Simulation summary

G0W0@r²SCAN (with r²SCAN's spin-orbit coupling added) run on Ba₂PbTiO₆ (space group Pm, no. 6) finished: calculated minimum direct band gap (G0W0+SOC) = 2.35 eV, calculated Eg,dir − Eg (G0W0+SOC) = 0.06 eV
r²SCAN+U run on Ni₁₇Ga₆O₂₆ (space group P1, no. 1) finished: density = 6.49 g/cc, signed distance to the hull of all other phases (positive above) = 49 meV/atom
HSE06 run on Zr₄O₄Se₃S (space group R3, no. 146) finished: calculated Eg = 3.06 eV
r²SCAN run on Ti2GaGeC (space group Pnma) finished: calculated Eg = 0.00 eV
r²SCAN run on Sc2Si3S (space group Cmcm) finished: magnetic moment per atom = 0.00 Bohr magnetons per atom
r²SCAN run on PbLu₁₅Ti₁₆O₅₆ (space group R3̄m, no. 166) finished: E_form = -3.51 eV atom⁻¹
r²SCAN run on Tb₄Ga₁₃ (space group P2/m, no. 10) (remark: 4f moments left out) finished: magnetic moment per atom = 0.00 Bohr magnetons per atom
r²SCAN run on Mg₃AsN (space group P6₃/mmc, no. 194) finished: density = 3.49 g/cc, signed distance to the hull of all other phases (positive above) = 96 meV/atom, cohesive energy Ec = 3.36 eV atom⁻¹
r²SCAN run on Co₈Ge₃As₅ (space group Pm, no. 6) finished: modulus of rigidity = 104 GPa, Young's modulus of elasticity = 260 GPa
r²SCAN run on In₆W₂TeO₁₈ (space group P321, no. 150), neutral v_O center, O-rich finished: E_form = 3.14 eV
r²SCAN+rVV10 run on Sb₄Se₃S₃ (space group P2₁/m, no. 11) finished: incompressibility = 27 GPa
a search for hops corrected in HSE06 (with a learned potential, which alone relaxed some or all structures) run on La2Sn2O7 (space group Fd-3m), ion: Cu, by: interstitial, directions: 1 finished: copper interstitial migration energy along the most favorable pathway (HSE06) = 1.70 eV
r²SCAN run on Co₁₂Zn₃InN₃ (space group Amm2, no. 38) finished: incompressibility = 201 GPa
DD-RSH-CAM, as a correction to r²SCAN run on orthorhombic lanthanum scandate(100) (space group Pnma, no. 62) finished: E_vac − E_VBM (DD-RSH-CAM) = 7.54 eV, E_vac − E_CBM (DD-RSH-CAM) = 0.31 eV
r²SCAN run on Ruddlesden-Popper Ca₃Ti₂O₇ finished: atomic volume = 11.9 Å³ per atom
r²SCAN run on palladium(II) selenide(111) (space group P4₂/m, no. 84) finished: surface energy = 0.76 J/m^2
PBEsol run on NbW₂B (space group Cmcm, no. 63) finished: modulus of rigidity = 175 GPa, Young's modulus of elasticity = 439 GPa
r²SCAN run on Na2MoO4 (space group Fd-3m) finished: hole self-trapping energy = 0.64 eV, depth of the in-gap state of the self-trapped hole = 1.63 eV, depth of the small hole polaron state localised on oxygen = 1.63 eV
r²SCAN+D4 run on Ga₉Sb₇Se₉ (space group P3m1, no. 156) finished: E_form = -0.44 eV atom⁻¹
HSE06 run on Mg10Ni5Sc4O21 (space group C2/m) finished: E_form = -2.67 eV atom⁻¹
r²SCAN run on LuIn₃ (space group Pm3̄m, no. 221) finished: magnetic moment per atom = 0.00 Bohr magnetons per atom
r²SCAN run on PdRhO₄(101) (space group P2/m, no. 10) finished: surface energy = 1.31 J/m^2
r²SCAN run on LiYGaPN₄ (space group I4̄, no. 82) finished: magnetic moment per atom = 0.00 Bohr magnetons per atom
r²SCAN+rVV10 run on CsNaHf₂Ta₃₂Bi₄ (space group P4/mmm, no. 123) finished: atomic volume = 19.8 Å³ per atom